DFT results

Compound, Symmetry, Case, Functional, Remark, Result
WSi2 (tungsten disilicide), "I4/mmm, no. 139", "germanium impurity atoms dissolved, chemical potentials bounded by the elemental phases or spontaneous vacancy formation, competing compounds not considered", PBEsol on r²SCAN geometries, the same calculation in r2SCAN missed its lab check; may not be converged with the cell's size; this route is in doubt, "equilibrium activation energy for diffusion by the Si vacancy mechanism, relative to its most stable site (W-rich limit) 2.25 eV; activation energy for Si-vacancy-mediated diffusion at equilibrium under Si-rich conditions, referenced to the most stable site 2.92 eV"
RuSi (ruthenium monosilicide), "Pm-3m, no. 221", "vanadium impurity atoms dissolved, chemical potentials bounded by the elemental phases or spontaneous vacancy formation, competing compounds not considered", optB86b-vdW on r²SCAN geometries, the same calculation in r2SCAN missed its lab check; the lone guest isn't fully relaxed; a moment differs between the k-meshes; this route is in doubt, "equilibrium activation energy for diffusion by the Si vacancy mechanism, relative to its most stable site (Ru-rich limit) 3.53 eV; activation energy for Si-vacancy-mediated diffusion at equilibrium under Si-rich conditions, referenced to the most stable site 4.90 eV"